First-principles data

- Sc5As4S [I4/m]: DFT (PBEsol) min. optical phonon freq. at Γ (imag. as negative) 109.1 1/cm
- Mg3La3PdIn2 [P-62m]: MACE-MPA-0 (machine-learned potential) min. optical phonon freq. at Γ (imag. as negative) 66.12 1/cm
- Y6GaAs2 (yttrium gallium arsenide) [P-62m]: PET-MAD-S 1.6 (machine-learned potential) min. optical phonon freq. at Γ (imag. as negative) 62.62 1/cm
- ordered Hf0.5Ti0.5Se2 [Imma]: DFT (PBEsol) min. optical phonon freq. at Γ (imag. as negative) -55.63 1/cm
- ordered NbW0.5Mo1.5 [Cmmm]: DFT (PBEsol) min. optical phonon freq. at Γ (imag. as negative) 127.1 1/cm
- intermetallic Pt3Pd2Ga [C2/m]: PET-MAD-S 1.6 (machine-learned potential) min. optical phonon freq. at Γ (imag. as negative) 50.87 1/cm
- Cs2AuCuSe2 (cesium gold copper selenide) [C2/m]: DFT (PBEsol) min. optical phonon freq. at Γ (imag. as negative) 22.99 1/cm
- Ca3Zn2Si4 [C2/m]: PET-OMat-S (machine-learned potential) min. optical phonon freq. at Γ (imag. as negative) 77.78 1/cm
- Y2BiSbO8 [Cmmm]: SevenNet-0 (machine-learned potential) min. optical phonon freq. at Γ (imag. as negative) 99.21 1/cm
- intermetallic CoPt3 [I4/mmm]: MEAM (force field) min. optical phonon freq. at Γ (imag. as negative) 122.5 1/cm
- Ga3Al2P3Sb2 [Imm2]: DFT (PBEsol) min. optical phonon freq. at Γ (imag. as negative) 45.97 1/cm
- Pd4SiP [I4_1/amd]: DFT (PBEsol) min. optical phonon freq. at Γ (imag. as negative) 73.60 1/cm
- intermetallic HfIrIn [P-62m]: DFT (PBEsol) min. optical phonon freq. at Γ (imag. as negative) 80.85 1/cm
- BaZn2Sb2 (barium zinc antimonide) [P4/nmm]: DFT (PBEsol) min. optical phonon freq. at Γ (imag. as negative) 45.19 1/cm
- intermetallic Ca2Mg4Zn [R-3m]: PET-MAD-S 1.6 (machine-learned potential) min. optical phonon freq. at Γ (imag. as negative) 52.58 1/cm
- Cd3SSeTe [Cc]: Stillinger-Weber (force field) min. optical phonon freq. at Γ (imag. as negative) 66.53 1/cm